{"formula": "triclinic La₂W₂O₉", "case": "Pr replacing La (site 1 of 2), 1 in 4", "xc": "SCAN+rVV10", "remark": "doubtful: it includes the strain energy of another functional's geometry", "substitutional energy [eV]": 0.29}
{"formula": "Sc2O", "sg": "I41/amd", "case": "(110) surface, 10.8 Å film", "xc": "HSE12s", "electron work function [eV]": 3.20}
{"formula": "UPS", "sg": "P4/nmm", "case": "(100) surface, 3.7 Å film", "xc": "r²SCAN", "net magnetization [μB per atom]": 0.88}
{"formula": "yttrium cobalt aluminum sulfide (Y₃CoAlS₇)", "sg": "P6₃, #173", "case": "neutral vacancy on the Y sublattice, 24-atom cell, from the pure elements", "xc": "GGA-PBEsol", "formation enthalpy [eV]": 6.18}
{"formula": "Ca₃Al₃Si₂SbO₁₄", "sg": "P321, #150", "case": "N replacing O (next to 1 Al and 1 Si), 1 in 42", "xc": "HSE", "theoretical width of the largest electronic gap close to EF [eV]": 3.099, "theoretical energy separation between the highest filled and lowest empty states [eV]": 3.099, "total spin magnetic moment of the cell [μ_B]": 1, "highest spin moment of any atom [μ_B]": 0.599}
{"formula": "hexagonal YH3O3", "sg": "P63/m", "case": "(0001) surface, 7.0 Å film", "xc": "r²SCAN", "surface energy γ [J/m²]": 0.69}
{"formula": "La2Pd5Ge2", "sg": "P4/mmm", "xc": "rev-vdW-DF2", "electronic density of states near the Fermi level (within about 0.4 eV) [states/eV per atom]": 0.472}
{"formula": "MoSi2-type Au₂Al", "sg": "I4/mmm, #139", "case": "Mo replacing Al, 1 in 9", "xc": "MGGAC", "electronic density of states near the Fermi level (within about 0.4 eV) [states/eV per atom]": 0.251, "electron spin polarization in an energy window around EF [%]": 5.55, "highest spin moment of any atom [μ_B]": 1.315}
{"formula": "scandium tin nitride (Sc₃SnN₂)", "sg": "P6₃/mmc, #194", "xc": "LDA", "electronic density of states near the Fermi level (within about 0.4 eV) [states/eV per atom]": 0.262}
{"formula": "intermetallic MnCu₂Zn₆", "sg": "C2/m, #12", "case": "(010) face, 7.6 Å film", "xc": "HSE12", "remark": "not the ground state", "highest spin moment of any atom [μ_B]": 4.382}
{"formula": "Ga₂Al₂NP₃", "sg": "Cm, #8", "xc": "GGA-PBEsol", "vt (polycrystal) [km s⁻¹]": 3.977, "Debye temperature ΘD from the average sound velocity [K]": 508.1}
{"formula": "TiCu7Al5", "sg": "C2", "xc": "r²SCAN", "a-axis length [angstrom]": 9.698, "b-axis length [angstrom]": 8.435, "unit-cell edge length c [angstrom]": 4.871}
{"formula": "potassium strontium bromide (KSrBr₃)", "sg": "Cmcm, #63", "case": "(110) face, 12.6 Å film", "xc": "r2SCAN+rVV10", "surface energy γ [J/m²]": 0.40}
{"formula": "Y4PtAu3", "sg": "Pmm2", "case": "Zn substituting for Au (site 1 of 3), 1 in 12", "xc": "r2SCAN+SOC", "remark": "doubtful: it includes the strain energy of another functional's geometry", "substitutional energy [eV]": 1.23}
{"formula": "manganese aluminum", "sg": "Pm3̄m, #221", "case": "(110) face, 10.3 Å film", "xc": "GGA-PBEsol", "electron work function [eV]": 4.76}
{"formula": "BaCu2Si", "sg": "R-3m", "case": "neutral Si-on-Cu antisite, 32-atom cell, from the pure elements", "xc": "r²SCAN", "formation enthalpy [eV]": 0.20}
{"formula": "Nb2Au", "sg": "P4/nmm", "case": "(100) surface, 5.0 Å film", "xc": "r2SCAN+rVV10", "surface energy γ [J/m²]": 2.45}
{"formula": "calcium copper germanide (Ca₂Cu₃Ge)", "sg": "P6₃/mmc, #194", "case": "(101̄0) face, 4.6 Å film", "xc": "PET-MAD-S 1.6 (machine-learned potential)", "surface energy γ [J/m²]": 0.87}
{"formula": "CaPtSi", "sg": "P213", "case": "(001) surface, 9.5 Å film", "xc": "rMS-RPBEl", "remark": "doubtful: it includes the strain energy of another functional's geometry", "surface energy γ [J/m²]": 1.26}
{"formula": "scandium tantalum carbide (Sc₂TaC₂)", "sg": "C2/c, #15", "xc": "rev-vdW-DF2", "remark": "doubtful: it includes the strain energy of another functional's geometry", "formation energy [eV per atom]": -0.71}
{"formula": "intermetallic Y₂Pt", "sg": "Pnma, #62", "xc": "v2-sregTM", "electronic density of states near the Fermi level (within about 0.4 eV) [states/eV per atom]": 0.943}
{"formula": "intermetallic Ta₃Mo₅", "sg": "P4/mmm, #123", "case": "W replacing Mo (next to 2 Mo and 6 Ta), 1 in 20", "xc": "BEEF-vdW", "remark": "doubtful: it includes the strain energy of another functional's geometry", "substitutional energy [eV]": 0.13}
{"formula": "cesium palladium hydride (Cs₂PdH₄)", "sg": "P4₂/mnm, #136", "case": "(100) face, 15.3 Å film", "xc": "r²SCAN", "ionization potential [eV]": 4.22}
{"formula": "ScHfIr2", "sg": "P4/mmm", "case": "(110) surface, 4.4 Å film", "xc": "HSE", "remark": "doubtful", "electronic density of states near the Fermi level (within about 0.2 eV) [states/eV per atom]": 0.520}
{"formula": "rhodium boride (Rh₂B)", "case": "(001)-cut slab, about 8 Å thick, with Ru for the outermost Rh", "xc": "HSE", "electronic density of states near the Fermi level (within about 0.2 eV) [states/eV per atom]": 0.738}
{"formula": "barium calcium oxide (BaCaO₂)", "sg": "Pnma, #62", "case": "(010) face, 3.7 Å film", "xc": "HSEsol", "theoretical electronic band gap [eV]": 2.35}
{"formula": "Zr5NbC5", "sg": "C2/m", "case": "(100) surface, 4.9 Å film", "xc": "GGA-PBEsol", "surface energy γ [J/m²]": 3.81}
{"formula": "β-CsBiS₂", "case": "(001) face, 7.2 Å film", "xc": "HSE12s", "theoretical electronic band gap [eV]": 2.66, "experiment": "bulk CsBiS2 (β, CsSbS2 type, P21/c): band gap 1.43 eV"}
{"formula": "Cu₃AsSe₄", "sg": "I4̄2m, #121", "case": "P replacing Cu (site 2 of 2), 1 in 12", "xc": "r2SCAN+SOC", "remark": "doubtful: it includes the strain energy of another functional's geometry", "substitutional energy [eV]": 1.96}
{"formula": "Ga₂Al₂B₃As₇", "sg": "I4̄m2, #119", "xc": "PET-OMat-S (machine-learned potential)", "elastic stiffness c44 [GPa]": 63.46, "Poisson's ratio from the Hill-averaged bulk and shear moduli": 0.242, "Vickers hardness (empirical model) [GPa]": 7.915}
{"formula": "Pb3S2Se", "sg": "P21/m", "case": "(010) surface, 4.2 Å film", "xc": "GGA-PBEsol", "surface energy γ [J/m²]": 0.26}
{"formula": "RbMg4Sb3", "sg": "R-3m", "xc": "HSE", "theoretical width of the largest electronic gap close to EF [eV]": 1.171, "theoretical energy separation between the highest filled and lowest empty states [eV]": 1.171}